DFT results

- Ag/Cu(100), single adatom at a close-packed step: transition-state theory on RPBE with r2SCAN+rVV10's prefactor (remark: the same calculation in r2SCAN+rVV10 missed its lab check on barriers) edge-diffusion jump rate per path along the base of the step at 25 °C 1.4e+09 s⁻¹, edge-diffusion jump rate per path along the base of the step at 100 °C 6.3e+09 s⁻¹, edge-diffusion jump rate per path along the base of the step at 250 °C 3.4e+10 s⁻¹, edge-diffusion jump rate per path along the base of the step at 400 °C 8.8e+10 s⁻¹